With PET-OMat-S+D3(BJ) (machine-learned potential), we obtain for Ga7NP3As3 (R3m) a ΔEf of -0.25 eV per atom.

Calculations on MgGa2S3Se (P1) with r2SCAN yield a ΔEf of -1.06 eV per atom.

Calculations on Hf3SeS (Cmcm) with PET-OMat-S (machine-learned potential) yield a ΔEf of -0.99 eV per atom.

With HSE06, we obtain for ZrTi2S2Se4 (C2) (remark: doubtful: it includes the strain energy of another functional's geometry) a ΔEf of -1.41 eV per atom.

Calculations on ordered In0.8Al0.2As0.8Sb0.2 (R3m) with N12 yield a ΔEf of -0.14 eV per atom.

With r2SCAN, we obtain for TiIrRhGa (I-4m2) a ΔEf of -0.93 eV per atom.

Calculations on CaSnAs2 (I-42d) with HSE06 yield a ΔEf of -0.57 eV per atom.

With r2SCAN, we obtain for CaZnGa6 (P4/mmm) a ΔEf of -0.08 eV per atom.